Computed values

1. sapphire (aluminium oxide), mercury dopant on an aluminum site (Hg_Al), charge +2, spin 1/2, about C1 symmetry, nucleus: O with 4 Al at 1.86 to 1.98 Å, 2.53 Å from the atom with the most spin: r2SCAN on HSE06 geometries CQ(¹⁷O) 1.74 MHz, atomic spin population (Voronoi partitioning) 0.053 electrons
2. monoclinic HfO2 (P21/c), Ti on Hf's site next to interstitial Li, charge -1, spin 1, about C1 symmetry, nucleus: O with 3 Hf at 2.09 to 2.18 Å and 1 Ti at 2.19 Å, 2.19 Å from the atom with the most spin: DD-PBE0 on HSE06 geometries (remark: the sign means little, as η is near 1) CQ(¹⁷O) -0.48 MHz